Computed values

1. cubic CaF2, Bi on the Ca site, 1 out of 16: PBEsol+D3(BJ) total magnetization of the cell 1 Bohr magnetons, largest on-site spin moment 0.470 Bohr magnetons
2. As1 Cl1 Co2 O4 (P21/m), Mo on the As site, 1 out of 4: r2SCAN total magnetization of the cell 23 Bohr magnetons, largest on-site spin moment 2.591 Bohr magnetons
3. B2 Cr1 Mg2 Mn1 Y4 (I4/mmm): SCAN+rVV10 spin polarization near EF -29.37 %, largest on-site spin moment 3.489 Bohr magnetons
4. Ca2PbSnO6 (P21/c), (010) surface, 8.7 Å film: r2SCAN electron affinity (EA) 5.1 eV
5. BaPdNiZn (R3m): r2SCAN unit-cell parameter a 4.351 angstrom, c-axis length 16.33 angstrom, ρ_calc 6.843 g cm⁻³, mean NN distance 2.640 angstrom, shortest nearest-neighbor distance 2.521 angstrom
6. Al1 Au8 (C2/m), (1 0 0) surface, 13.2 Å thick layer: HSE06 (remark: doubtful: it includes the strain energy of another functional's geometry) surface energy per unit area 1.0 J m-2
7. Cl6 Li2 Te1 (P-31m): rVV10 volume 23 Å³/atom
8. Bi1 Rh4 Sb3 Sr2 (C222), neutral Sr-site vacancy, supercell size: 30 atoms: r2SCAN average outward movement of the atoms coordinating the defect site -0.013 angstrom, maximum host-atom displacement 0.105 angstrom
9. Ca1 In9 Y2 (P4/mmm): HISS N(E) within ~0.4 eV of EF 0.383 states/eV per atom
10. Hf3 S7 Se1 Ta1 (P3m1): r²SCAN+D3(BJ) (remark: doubtful) N(E) within ~0.4 eV of EF 0.211 states/eV per atom
11. MgCu3Ga2 (P63/mmc): r2SCAN formation energy from the elements -0.1 eV/atom
12. Ag2 Cd1 S2 Se2 Si1 (C2), Zn on the Ag site, 1 out of 8: r2SCAN substitution energy 0.3 eV